Calculated properties

According to r2SCAN+rVV10 with HSE06 band edges, hexagonal Sr$_{3}$GaN$_{3}$ (0001) with a cubic Ag (111) overlayer (remark: this method failed a lab check: a barrier's change between two metals on one substrate) has a Schottky barrier Φ$_{n}$ of -0.0521 eV and a Schottky barrier Φ$_{p}$ of 1.47 eV.

According to r2SCAN+rVV10 with HSE06 band edges, cubic CsF (100) with a hexagonal NbN (10$\bar{1}$2) overlayer (remark: this method failed a lab check: a barrier's change between two metals on one substrate) has a Schottky barrier Φ$_{n}$ of 1.85 eV and a Schottky barrier Φ$_{p}$ of 5.50 eV.

At the r2SCAN with HSE06 band edges level, Pt$_{2}$Si on a Ga$_{2}$AsP (110) substrate (remark: this method failed a lab check: a barrier's change between two contacts on one III–V crystal; this method failed a lab check: a barrier's change between two nitrides or other such compounds on Si or Ge) shows a Schottky barrier Φ$_{n}$ of 1.22 eV and a Schottky barrier Φ$_{p}$ of 0.586 eV.

At the r2SCAN+rVV10 with HSE06 band edges level, monolayer HfSe$_{2}$ contacted by graphite (remark: this method failed a lab check: a barrier's change between two contacts, against spectra) shows a Schottky barrier Φ$_{n}$ of 0.217 eV and a Schottky barrier Φ$_{p}$ of 0.919 eV.

At the r2SCAN+rVV10 with HSE06 band edges level, Fm-3m Al(111) on Pbca HfO2(011) (remark: this method failed a lab check: a barrier's change between two metals on one substrate) shows a Schottky barrier Φ$_{n}$ of 1.65 eV and a Schottky barrier Φ$_{p}$ of 4.35 eV. Experiment gives Al on HfO2 a Schottky barrier for electrons of 2.3 eV (film, Al/HfO2/SiO2/Si stack, internal photoemission).

At the r2SCAN+rVV10 with HSE06 band edges level, orthorhombic CaNb$_{2}$O$_{4}$ (100) with an orthorhombic NiB (010) overlayer (remark: this method failed a lab check: a barrier's change between two metals on one substrate) shows a Schottky barrier Φ$_{n}$ of 1.57 eV and a Schottky barrier Φ$_{p}$ of 0.518 eV.

According to r2SCAN+rVV10 with HSE06 band edges, rhombohedral RbHoSe$_{2}$ (0001) with a hexagonal Re (0001) overlayer (remark: this method failed a lab check: a barrier's change between two metals on one substrate; 4f levels left out) has a Schottky barrier Φ$_{n}$ of 2.51 eV and a Schottky barrier Φ$_{p}$ of 0.0519 eV.

At the r2SCAN+rVV10 with HSE06 band edges level, V (110) on top of AlF$_{3}$ (01$\bar{1}$2) (rhombohedral trifluoride structure) shows a Schottky barrier Φ$_{n}$ of 3.22 eV.

According to r2SCAN+rVV10 with HSE06 band edges, cubic Li$_{3}$NbO$_{4}$ (100) with a cubic TiN (100) overlayer (remark: this method failed a lab check: a barrier's change between two metals on one substrate) has a Schottky barrier Φ$_{n}$ of 0.744 eV and a Schottky barrier Φ$_{p}$ of 4.74 eV.

At the r2SCAN+rVV10 with HSE06 band edges level, SiO$_{2}$ (001) (P4$_{1}$2$_{1}$2) with a cubic FeNi$_{3}$ (100) overlayer (remark: this method failed a lab check: a barrier's change between two metals on one substrate) shows a Schottky barrier Φ$_{n}$ of 3.29 eV and a Schottky barrier Φ$_{p}$ of 4.26 eV.

According to r2SCAN with hybrid band edges, amorphous Si0.6Sr0.4O0.97N0.42 on GaN (remark: a learned potential made the glass; this method failed a lab check: barrier for electrons) has a conduction band offset (Si$_{0.6}$Sr$_{0.4}$O$_{0.97}$N$_{0.42}$ relative to GaN) of 2.31 eV.

At the r2SCAN+rVV10 with HSE06 band edges level, rhombohedral LaAlO$_{3}$ (11$\bar{2}$0) with a hexagonal MoP (10$\bar{1}$1) overlayer (remark: this method failed a lab check: a barrier's change between two metals on one substrate) shows a Schottky barrier Φ$_{n}$ of 1.24 eV and a Schottky barrier Φ$_{p}$ of 4.00 eV.